DFT results

We ran r²SCAN on Sr2Am2O5 (Cmcm) and found that its formation energy is -3.0 eV per atom. When rutile VO2 (P42/mnm) is calculated with r²SCAN, the formation energy is -2.6 eV per atom. Experimentally, it has a formation enthalpy of -713 kJ/mol (tetragonal). We ran r²SCAN on Sn4Y15Cs3Se14 (P-1) and found that its formation energy is -1.8 eV per atom. When AlCrCo2 (Fm-3m) is calculated with r²SCAN, the formation energy is -0.2 eV per atom.